Calculated properties

- low-density amorphous InGaZnO4 (4.75 g/cm³), In atom (with a share of the trapped electrons; neighbours O at 2.11, 2.13 and 2.21 Å; nearest metal Zn at 2.53 Å; 1.99 Å from the defect) at an O vacancy (charge 0; the missing O was bonded to 1 In and 2 Zn; nearest metals In at 2.0 Å, Zn at 2.2 Å, Zn at 2.6 Å, Ga at 3.1 Å and Ga at 3.3 Å): r2SCAN (remark: a learned potential made the glass; includes a lasting rearrangement of the glass) Δn_s in the atomic sphere relative to the same atom without the defect 0.14
- splitting of SiBr3N(CH3)2* into N(CH3)2* and SiBr3* on the NbSi2(10-12) surface with silicon as the outermost layer: harmonic transition-state theory on rev-vdW-DF2 (remark: this method missed its lab check on barriers) log10 of the forward rate coefficient in s⁻¹ at 200 °C 2.5, log10 of the forward rate coefficient in s⁻¹ at 300 °C 4.3, log10 of the forward rate coefficient in s⁻¹ at 400 °C 5.6, log10(k_rev/s⁻¹) at 300 °C, per site at unit coverages -5.9, common logarithm of the reaction probability per molecule striking the surface from the gas at 300 °C -7.6